Computed values

r²SCAN+rVV10 predicts that hole self-trapping in AgCuAl$_{2}$Te$_{4}$ (space group I$\bar{4}$) (remark: no self-trapped carrier was found) has a polaron stabilization energy of 0.00 eV.

r²SCAN gives a self-trapped electron polaron in ZnMg$_3$O$_4$ (space group No. 215) (remark: no self-trapped carrier was found) a polaron stabilization energy of 0.00 eV.

r²SCAN+rVV10 predicts that a self-trapped hole in C10H8Cl4O6Pb (space group C2/c) has a polaron stabilization energy of 0.59 eV, an E$_t$ − E$_v$ of 1.53 eV, an energy cost of the lattice distortion of 0.94 eV and a migration barrier of 0.25 eV.

r²SCAN predicts that a hole trapped by its own lattice distortion in Ti$_7$LiCs$_3$O$_{16}$ (space group No. 1) has a polaron stabilization energy of 0.66 eV, an E$_t$ − E$_v$ of 2.02 eV and an energy cost of the lattice distortion of 1.36 eV.

r²SCAN predicts that a self-trapped electron in LiGaSi2O6 (space group C2/c) (remark: The perfect crystal gains by a distortion that a defect or a carrier set off in another calculation, so it is probably unstable at 0 K, and these numbers are for the undistorted form) has a polaron stabilization energy of 0.32 eV, a level depth from the CBM (E$_{CBM}$ − E) of 2.28 eV, an energy cost of the lattice distortion of 1.96 eV and a migration barrier of 0.32 eV.

r²SCAN predicts that a self-trapped electron polaron in LiN$_3$ (space group No. 12) has a polaron stabilization energy of 1.41 eV, a level depth from the CBM (E$_{CBM}$ − E) of 3.86 eV, an energy cost of the lattice distortion of 2.45 eV and a migration barrier of 0.69 eV.

r²SCAN+rVV10 gives a self-trapped electron polaron in Cd$_4$TeSe$_3$ (space group No. 215) (remark: no self-trapped carrier was found) a polaron stabilization energy of 0.00 eV.

r²SCAN predicts that a self-trapped electron in scheelite-type CaMoO4 (space group I41/a) has a polaron stabilization energy of 0.70 eV, a level depth from the CBM (E$_{CBM}$ − E) of 1.69 eV, an energy cost of the lattice distortion of 0.99 eV and a migration barrier of 0.29 eV.

r²SCAN predicts that a self-trapped electron polaron in CaBa$_2$TeO$_6$ (space group No. 225) has a polaron stabilization energy of 0.78 eV, a level depth from the CBM (E$_{CBM}$ − E) of 2.32 eV and an energy cost of the lattice distortion of 1.54 eV.

r²SCAN+rVV10 predicts that a self-trapped electron polaron in Zn$_2$HgSe$_3$ (space group No. 9) (remark: no self-trapped carrier was found) has a polaron stabilization energy of 0.00 eV.

r²SCAN predicts that a self-trapped electron polaron in alpha-V$_2$Mg$_2$O$_7$ (space group No. 14) has a polaron stabilization energy of 0.86 eV, a level depth from the CBM (E$_{CBM}$ − E) of 1.78 eV, an energy cost of the lattice distortion of 0.92 eV and a migration barrier of 0.34 eV.

r²SCAN+rVV10 predicts that a self-trapped electron polaron in InGeS$_3$ (space group No. 162) (remark: no self-trapped carrier was found) has a polaron stabilization energy of 0.00 eV.